Computed values

- Ge9Si2C (P3m1): r2SCAN+rVV10 density of states N(E) averaged over approximately EF ± 0.4 eV 0.079 states/eV per atom
- CoAg2Al2 (I4mm, #107), Ga_Al (12-fold site), 1/10 substitution: PBEsol density of states N(E) averaged over approximately EF ± 0.4 eV 0.502 states/eV per atom, spin polarisation in the vicinity of the Fermi level -5.46 %, net μ_spin per cell 1.676 Bohr magnetons, maximum local spin moment 0.372 Bohr magnetons
- Ti3SiN2 (P63/mmc, #194), Ge_Si, 1/8 substitution: r2SCAN+D3(BJ)-ATM density of states N(E) averaged over approximately EF ± 0.4 eV 0.375 states/eV per atom
- Co2FeAl (Fm-3m, #225), Ag_Co, 1/16 substitution: PBEsol density of states N(E) averaged over approximately EF ± 0.4 eV 0.524 states/eV per atom, spin polarisation in the vicinity of the Fermi level -20.96 %, net μ_spin per cell 39.1 Bohr magnetons, maximum local spin moment 2.750 Bohr magnetons
- Mg4Zn3 (P6/mmm, #191): v2-sregTM density of states N(E) averaged over approximately EF ± 0.4 eV 0.327 states/eV per atom
- Cu2MnGaSe4 (I-42m, #121), Vac_Ga^{×}, 32 atoms/cell: LDA density of states N(E) averaged over approximately EF ± 0.4 eV 0.493 states/eV per atom, spin polarisation in the vicinity of the Fermi level 49.47 %, net μ_spin per cell 13.02 Bohr magnetons, maximum local spin moment 3.750 Bohr magnetons
- W2RuB2 (P4/mbm, #127), Vac_B^{×}, 30 atoms/cell: PBEsol density of states N(E) averaged over approximately EF ± 0.4 eV 0.613 states/eV per atom
- Sc6Rh5Ge (Immm, #71), Vac_Rh^{×} (site 1 of 3), 24 atoms/cell: r2SCAN+D3(BJ) density of states N(E) averaged over approximately EF ± 0.4 eV 0.467 states/eV per atom